With r2SCAN meta-GGA, we obtain for the O atom (of those within 4 Å) whose 1s level changes most at interstitial H (charge -1) in amorphous In-Zn oxide (In:Zn = 2:1) (remark: such values missed their lab check; a learned potential made the glass; some sites may ionize in a larger cell; some sites aren't minima in HSE06; some sites include a lasting rearrangement of the glass; most sites probably have a lower form) an average absolute quadrupolar coupling constant C_Q of O-17, 6 sites bonded to 3 In of 4.46 MHz, an unsigned ¹⁷O QCC (C_Q), avg. of the 10 O(3 In, 1 Zn) sites of 2.66 MHz, an average absolute quadrupolar coupling constant C_Q of O-17, 4 sites bonded to 4 In of 3.00 MHz and an unsigned ¹⁷O QCC (C_Q), avg. of the 3 O(1 In, 2 Zn) sites of 4.23 MHz.